Computed values

CrRh2Pt3 (space group Cm)
functional: DFT (PBEsol)
density: 16.73 g/cm³
mean distance to the nearest neighbour: 2.611 Å
lattice constant a: 10.03 Å
lattice constant b: 2.700 Å
lattice constant c: 6.417 Å
β of the conventional cell: 105.7 °